When YAl7N8 (Cmmm) is calculated with PBEsol, the a-axis lattice constant is 5.915 angstrom, the lattice parameter b is 8.313 angstrom, the lattice parameter c is 5.942 angstrom, the density is 4.431 g cm⁻³ and the average distance from each atom to its closest neighbor is 2.009 angstrom.